Calculated properties

When gaseous CF3SF5 (name: trifluoromethylsulfur pentafluoride) is calculated with binary-encounter-Bethe (BEB) theory on G0W0 levels//ωB97X-D3(BJ) (remark: not checked against measurements), the total electron-impact ionization cross section at 200 eV is 12.1 Å², the total electron-impact ionization cross section at 500 eV is 8.15 Å² and the total electron-impact ionization cross section at 1000 eV is 5.24 Å².

We ran binary-encounter-Bethe (BEB) theory on G0W0 levels//ωB97X-D3(BJ) on gaseous CF3CHFCHF2 (name: 1,1,1,2,3,3-hexafluoropropane) (remark: not checked against measurements) and found that its total electron-impact ionization cross section at 200 eV is 11.1 Å², its total electron-impact ionization cross section at 500 eV is 7.37 Å² and its total electron-impact ionization cross section at 1000 eV is 4.70 Å².